Calculated properties

- the gas-phase dissociative ionization e⁻ + LaCp → La + Cp⁺ + 2 e⁻: CCSD(T)//ωB97X-D3(BJ) (remark: not checked against measurements; a ground state's spin is unsure; spin-contaminated; an atom's spin-orbit lowering may be too small) 0 K thermochemical limit for the reaction 12.49 eV
- gas-phase ion-pair formation e⁻ + SiMe3(NEt2) → SiMe2(NEt2)⁺ + CH3⁻ + e⁻: CCSD(T)//ωB97X-D3(BJ) (remark: not checked against measurements) 0 K thermochemical limit for the reaction 9.12 eV
- gas-phase dissociative ionization e⁻ + ReO(OMe) → ReO + OCH3⁺ (rearranged) + 2 e⁻: ωB97M-V//ωB97X-D3(BJ) (remark: not checked against measurements; a ground state's spin is unsure; lacks the spin-orbit correction) 0 K thermochemical limit for the reaction 11.80 eV
- the gas-phase dissociative ionization e⁻ + SiF2(NH3) → SiF2 + NH3⁺ + 2 e⁻: B2GP-PLYP-D3(BJ)//ωB97X-D3(BJ) (remark: not checked against measurements) 0 K thermochemical limit for the reaction 10.69 eV
- gas-phase DEA reaction WF5(OH) + e⁻ → WF4(OH)⁻ + F: PBE0-D3(BJ)//ωB97X-D3(BJ) (remark: not checked against measurements; a ground state's spin is unsure) 0 K thermochemical limit for the reaction 2.95 eV
- gas-phase DEA reaction As(O)H2 + e⁻ → As(O)H⁻ + H: PBE0-D3(BJ)//ωB97X-D3(BJ) (remark: not checked against measurements) 0 K thermochemical limit for the reaction 0.34 eV
- gas-phase ion-pair formation e⁻ + TaCl3(OEt) → TaCl3⁻ + OEt⁺ (rearranged) + e⁻: ωB97M-V//ωB97X-D3(BJ) (remark: not checked against measurements; a ground state's spin is unsure) 0 K thermochemical limit for the reaction 9.42 eV
- gas-phase dissociative electron attachment e⁻ + HfCl4(SMe2) → HfCl3(SMe2)⁻ + Cl: ωB97M-V//ωB97X-D3(BJ) (remark: not checked against measurements; a ground state's spin is unsure) 0 K thermochemical limit for the reaction 4.41 eV
- gas-phase dissociative ionization e⁻ + tBuCOOH → tBu + HOCO⁺ + 2 e⁻, parent molecule: pivalic acid: B2GP-PLYP-D3(BJ)//ωB97X-D3(BJ) (remark: this method's mean absolute error is over its lab check's limit) 0 K thermochemical limit for the reaction 11.74 eV
- gas-phase dissociative electron attachment e⁻ + Ni(MeCp) → Ni⁻ + MeCp: ωB97M-V//ωB97X-D3(BJ) (remark: not checked against measurements) 0 K thermochemical limit for the reaction 1.73 eV
- gas-phase electron-impact dissociative ionization GeHI2 + e⁻ → I⁺ + GeHI + 2e⁻: ωB97M-V//ωB97X-D3(BJ) (remark: not checked against measurements) 0 K thermochemical limit for the reaction 11.63 eV
- gas-phase dissociative electron attachment e⁻ + MoMeF2 → MoMeF + F⁻: B2GP-PLYP-D3(BJ)//ωB97X-D3(BJ) (remark: not checked against measurements) 0 K thermochemical limit for the reaction 2.09 eV
- gas-phase dissociative electron attachment e⁻ + SnMe3(NC4H8) → SnMe3⁻ + NC4H8, ligand: pyrrolidino: B2GP-PLYP-D3(BJ)//ωB97X-D3(BJ) (remark: not checked against measurements) 0 K thermochemical limit for the reaction 1.19 eV
- gas-phase dissociative electron attachment e⁻ + SiMe2Et → SiMeEt⁻ + CH3: PBE0-D3(BJ)//ωB97X-D3(BJ) (remark: not checked against measurements) 0 K thermochemical limit for the reaction 2.22 eV
- dissociative electron ionisation of an isolated RuFCl2 molecule into RuFCl⁺, atomic chlorine and 2 outgoing electrons: ωB97M-V//ωB97X-D3(BJ) (remark: not checked against measurements) 0 K thermochemical limit for the reaction 12.44 eV
- dissociative electron attachment to gas-phase ClF2 yielding F⁻ and ClF: PBE0-D3(BJ)//ωB97X-D3(BJ) (remark: not checked against measurements) 0 K thermochemical limit for the reaction -2.26 eV